Simulation summary

K2GeAs2 (Ibam, orthorhombic), (010) surface, K-terminated, with As beneath by r2SCAN+rVV10 -> tensile surface stress averaged over directions 0.3 N/m
Ga3Fe (P42/mnm, tetragonal), self-trapped hole polaron by r2SCAN (remark: no self-trapped carrier was found) -> trapping energy 0.00 eV